First-principles data

PBEsol predicts that an Al_{Cd} center in ordered Cd0.5Zn0.5O (R3m) (1/7 substitution) has a lattice constant a of 3.344 Å, a lattice constant c of 16.61 Å, a mean distance from the doped site to its 4 nearest neighbours of 1.789 Å and a change in volume per atom of -2.795 %.
r2SCAN predicts that ordered Si0.5Ge0.25Sn0.25 (P-4m2) has a lattice constant a of 4.082 Å and a lattice constant c of 5.800 Å.
r2SCAN gives a P_{C} center in K2PtC2 (potassium platinum carbide) (P-3m1) (1/12 substitution) a lattice constant a of 5.176 Å, a lattice constant c of 5.306 Å, a mean distance from the doped site to its nearest neighbour of 1.591 Å and a change in volume per atom of 3.929 %.
PBEsol predicts that Al has a lattice constant a of 4.020 Å, a density of 2.758 g/cm³, a mean distance to the nearest neighbour of 2.843 Å and a mean distance from Al to its 12 nearest neighbours of 2.843 Å. Measurements on it find a = 4.05 Å (fcc, 298 K, X-ray diffraction) and a density of 2.7 g/cm³ (cast).